We ran r2SCAN+rVV10 on a Se-for-N substitution (SeN) in trigonal Y2CN2O2 (P-3m1) (on 1 of 18 sublattice sites) and found that its calculated maximum gap around the Fermi energy is 3.539 eV and its calculated ε(lowest unoccupied) − ε(highest occupied) is 0.000 eV.
When an Au-for-P substitution (AuP) in orthorhombic Ag3PSe4 (Pmn21) (on 1 of 4 sublattice sites) is calculated with DFT-HSE06, the calculated maximum gap around the Fermi energy is 0.545 eV and the calculated ε(lowest unoccupied) − ε(highest occupied) is 0.146 eV.
We ran DD-RSH-CAM on an As-for-N substitution (AsN) in cubic NH4At (P-43m) (on 1 of 8 sublattice sites) and found that its calculated maximum gap around the Fermi energy is 4.482 eV and its calculated ε(lowest unoccupied) − ε(highest occupied) is 4.482 eV.
When a neutral In vacancy (VIn) in tetragonal ordered In0.5Al0.5Sb (P-4m2) (32-atom supercell) is calculated with DFT-HSE06, the calculated maximum gap around the Fermi energy is 0.849 eV and the calculated ε(lowest unoccupied) − ε(highest occupied) is 0.000 eV.
We ran DD-RSH-CAM on HfTiSnS6 (P3m1) and found that its calculated maximum gap around the Fermi energy is 1.467 eV and its calculated ε(lowest unoccupied) − ε(highest occupied) is 1.467 eV.
When monoclinic ordered Sn0.25Ge0.5Si0.25Se2 (P2) is calculated with DFT-HSE06, the calculated maximum gap around the Fermi energy is 2.599 eV and the calculated ε(lowest unoccupied) − ε(highest occupied) is 2.599 eV.
When Sb substituting for V in scheelite-type LuVO4 (I41/a) (1 in 4) is calculated with DFT-HSE06, the calculated maximum gap around the Fermi energy is 4.499 eV and the calculated ε(lowest unoccupied) − ε(highest occupied) is 4.499 eV. Experimentally, undoped LuVO4 (I41/amd) has a band gap of 3.8 eV (single crystal).
We ran DFT (LDA) on a neutral F vacancy in NbGaF6 (P312) (24-atom cell) and found that its calculated maximum gap around the Fermi energy is 3.104 eV and its calculated ε(lowest unoccupied) − ε(highest occupied) is 0.123 eV.